DFT results

1. HfNi2Al5(114) surface [I4/mmm], spin-paired calculation: r2SCAN surface energy γ 1.74 J/m²
2. Cu2ZnSnTeSe3(10-1) surface [Cm]: r2SCAN+rVV10 surface energy γ 0.53 J/m²
3. BaLu2O4(131) surface [Cmcm]: r2SCAN surface energy γ 0.98 J/m²
4. WB4(10-12) surface [P6_3/mmc]: r2SCAN surface energy γ 3.40 J/m²